Simulation summary

With GGA-PBEsol, we obtain for substitutional fluorine on the arsenic site (F_{As}) in ZB indium(III) arsenide (charge +2, F relaxed off the site) a distance from F to In (the 2 nearest In among the neighbors of F and of its starting site) of 2.24 Å and a distance from F to In (the 3rd to 4th nearest In among the neighbors of F and of its starting site) of 3.71 Å.